| compound | space group | theory | calculated energy band gap [eV] |
|---|---|---|---|
| BaPbPI | Pmm2 | PBE0 | 1.3 |